[detailed balance with unit sticking on rev-vdW-DF2] adsorbed CH3F on the Al-terminated ZrAl3(110) slab in the D0₂₃ structure (remark: this method missed its lab check on binding energies): lg(k_des/s⁻¹) at T = 200 °C = 12.0, lg(k_des/s⁻¹) at T = 300 °C = 12.4, lg(k_des/s⁻¹) at T = 400 °C = 12.6
[detailed balance with unit sticking on rev-vdW-DF2] Ni(PF3)4 adsorbed on Ni/Si-terminated NiSi(111) (remark: this method missed its lab check on binding energies): lg(k_des/s⁻¹) at T = 200 °C = 12.0, lg(k_des/s⁻¹) at T = 300 °C = 12.8, lg(k_des/s⁻¹) at T = 400 °C = 13.3